Computed values

Ba₂SrTi₂O₇ (I4/mmm, No. 139) / r2SCAN / electron effective mass: 0.70 m_e